Relaxed structures from a DFT study of Si on In's site next to interstitial H in InP (F-43m)

They can include metastable forms, forms that only their symmetry keeps from distorting, and reference structures, such as a clean host or a free molecule. Many lattices were held, and may come from another functional. Learned potentials proposed many of the starting structures, and made any amorphous part.

A supercell with the defect (1 H, 107 In, 108 P and 1 Si atoms), relaxed in r2SCAN:
217
Lattice="0 0 17.7201 0 17.7203 0 -17.7203 0 0" pbc="T T T"
In -0.003 0.003 0.002
In -8.86 2.949 0
In -2.954 2.954 0.004
In -17.717 5.903 -0.001
In -5.905 5.905 0.002
In -8.862 8.862 -0.002
In -2.95 8.86 0
In -11.819 11.819 -0.002
In -14.761 14.761 0.007
In -5.903 17.717 -0.001
P -16.243 1.476 1.477
P -10.34 1.473 1.476
P -4.429 1.474 1.479
P -13.296 4.422 1.47
P -7.383 4.427 1.477
P -1.474 4.429 1.479
P -16.242 7.383 1.477
P -10.339 7.382 1.478
P -4.427 7.383 1.477
P -13.29 10.339 1.478
P -7.382 10.339 1.478
P -1.473 10.34 1.476
P -16.246 13.291 1.479
P -10.339 13.29 1.478
P -4.422 13.296 1.47
P -13.291 16.245 1.479
P -7.383 16.242 1.477
P -1.476 16.243 1.477
In -2.953 0 2.961
In -11.816 2.953 2.952
In -5.906 2.951 2.954
In 0 2.953 2.961
In -14.77 5.901 2.959
In -8.858 5.905 2.955
In -2.951 5.905 2.954
In -17.717 8.861 2.957
In -11.816 8.863 2.958
In -5.905 8.858 2.955
In -14.769 11.814 2.954
In -8.863 11.816 2.958
In -2.953 11.816 2.952
In -17.717 14.77 2.958
In -11.814 14.768 2.954
In -5.901 14.77 2.959
In -14.77 17.717 2.958
In -8.861 17.717 2.957
P -13.294 1.479 4.429
P -7.381 1.474 4.431
P -1.471 1.471 4.439
P -16.236 4.414 4.446
P -10.339 4.43 4.43
P -4.429 4.429 4.431
P -13.296 7.39 4.438
P -7.383 7.383 4.433
P -1.474 7.381 4.431
P -16.243 10.342 4.437
P -10.341 10.341 4.44
P -4.43 10.339 4.43
P -13.29 13.29 4.429
P -7.39 13.296 4.438
P -1.479 13.294 4.429
P -16.245 16.245 4.436
P -10.342 16.243 4.437
P -4.414 16.236 4.446
In -11.822 0.003 5.908
In -5.899 0 5.907
In -14.77 2.924 5.936
In -8.856 2.955 5.905
In -2.952 2.952 5.908
In -11.816 5.908 5.907
In -5.906 5.906 5.909
In 0 5.899 5.907
In -14.766 8.876 5.923
In -8.86 8.86 5.911
In -2.955 8.856 5.905
In -11.819 11.819 5.916
In -5.908 11.816 5.907
In -0.003 11.822 5.908
In -14.764 14.764 5.908
In -8.876 14.766 5.923
In -2.924 14.77 5.936
In -17.717 17.717 5.926
P -16.227 1.43 7.43
P -10.338 1.478 7.382
P -4.421 1.471 7.389
P -13.294 4.431 7.381
P -7.381 4.429 7.386
P -1.471 4.421 7.389
P -16.243 7.383 7.384
P -10.34 7.384 7.387
P -4.429 7.381 7.386
P -7.384 10.34 7.387
P -1.478 10.338 7.382
P -13.3 10.368 7.417
P -16.266 13.316 7.383
P -10.368 13.3 7.417
P -4.431 13.294 7.381
P -7.383 16.243 7.384
P -1.43 16.228 7.43
P -13.315 16.266 7.383
In -8.858 0.003 8.857
In -17.717 2.934 8.863
In -11.823 2.952 8.857
In -5.899 2.953 8.861
In -14.77 5.902 8.864
In -8.861 5.903 8.863
In -2.953 5.899 8.86
In -11.817 8.865 8.865
In -5.903 8.861 8.863
In -0.003 8.858 8.857
In -8.865 11.816 8.865
In -2.952 11.823 8.857
In -14.812 11.85 8.868
In -11.85 14.812 8.868
In -5.902 14.77 8.863
In -2.934 17.717 8.863
In -17.616 14.827 8.964
In -14.827 17.616 8.964
P -13.315 1.476 10.314
P -7.383 1.476 10.337
P -16.245 4.424 10.336
P -10.342 4.423 10.337
P -4.414 4.414 10.345
P -13.291 7.381 10.335
P -7.383 7.383 10.338
P -1.476 7.383 10.337
P -16.241 10.332 10.339
P -10.342 10.342 10.341
P -4.423 10.342 10.337
P -7.381 13.291 10.335
P -1.477 13.316 10.314
P -10.331 16.241 10.339
P -4.424 16.245 10.336
P -1.43 1.43 10.353
P -13.373 13.372 10.397
P -15.995 15.995 10.585
In -8.876 2.936 11.814
In -2.924 2.924 11.81
In -14.764 2.952 11.816
In -17.717 5.902 11.81
In -11.814 5.906 11.812
In -5.901 5.901 11.811
In -14.761 8.853 11.819
In -8.862 8.862 11.818
In -2.937 8.876 11.814
In -11.833 11.833 11.802
In -5.906 11.814 11.812
In -17.713 11.85 11.768
In -8.853 14.761 11.819
In -2.952 14.764 11.816
In -17.616 17.616 11.753
In -11.85 17.712 11.768
In -5.902 17.717 11.811
Si -14.366 14.365 12.214
H -13.484 13.483 13.097
P -16.184 13.372 13.208
P -13.373 16.183 13.208
P -10.368 1.443 13.281
P -16.266 1.476 13.264
P -4.431 1.479 13.286
P -13.29 4.431 13.29
P -7.39 4.422 13.284
P -1.479 4.431 13.286
P -16.245 7.381 13.289
P -10.339 7.382 13.29
P -4.422 7.39 13.284
P -13.295 10.34 13.286
P -7.382 10.339 13.29
P -1.443 10.368 13.281
P -10.34 13.294 13.286
P -4.431 13.29 13.29
P -7.381 16.245 13.289
P -1.476 16.266 13.264
In -14.779 11.833 14.747
In -17.713 14.812 14.73
In -11.833 14.778 14.747
In -14.812 17.712 14.73
In -2.952 0.003 14.758
In -11.819 2.944 14.761
In -5.908 2.953 14.764
In -0.003 2.952 14.757
In -14.768 5.905 14.766
In -8.863 5.902 14.764
In -2.953 5.908 14.764
In -17.716 8.865 14.763
In -11.819 8.862 14.762
In -5.902 8.863 14.764
In -8.862 11.819 14.762
In -2.944 11.819 14.761
In -5.905 14.769 14.767
In -8.865 17.715 14.764
P -13.3 1.443 16.212
P -7.384 1.473 16.24
P -1.478 1.478 16.242
P -16.243 4.423 16.238
P -10.341 4.42 16.239
P -4.43 4.43 16.241
P -13.29 7.382 16.241
P -7.382 7.382 16.241
P -1.473 7.384 16.24
P -16.24 10.342 16.238
P -10.339 10.34 16.241
P -4.42 10.341 16.239
P -13.295 13.294 16.24
P -7.382 13.29 16.241
P -1.443 13.3 16.212
P -16.241 16.241 16.249
P -10.342 16.24 16.238
P -4.423 16.243 16.238
In -14.766 2.937 17.704
In -11.816 5.902 17.717
In -14.762 8.862 17.718
In -17.716 11.817 17.715
In -5.902 11.816 17.717
In -8.862 14.762 17.718
In -2.937 14.766 17.704
In -11.817 17.715 17.715
